## Zr2Pd on β-Ga2O3(100)
r²SCAN with HSE06 band edges results
remark: this method failed its lab check
Schottky barrier to the conduction band: 0.17 eV
Schottky barrier to the valence band: 4.01 eV

## Co(0001)/BeO(11$\bar{2}$0)
r²SCAN+rVV10 with HSE06 band edges results
Schottky barrier to the conduction band: 5.10 eV

## Ge on (110) Si with Te substitution for either Ge or Si at the interface, incorporated dose: 1.59x10^14 at/cm2
HSE06 results
site energy w.r.t. the main interface site (substitutional, bulk-like Si): 0.21 eV
energy on the substitutional site in the first atomic layer of Ge relative to the main interface site: 0.10 eV
E$_{rel}$ (substitutional, Ge atomic layer 2, main interface site = 0): 0.00 eV
site energy w.r.t. the main interface site (substitutional, bulk-like Ge): -0.05 eV

## cubic RbF(100) on orthorhombic La$_{3}$TaO$_{7}$(100)
r²SCAN+rVV10 with HSE06 band edges results
VBO (film − the substrate): -2.87 eV
CBO (film − the substrate): -0.06 eV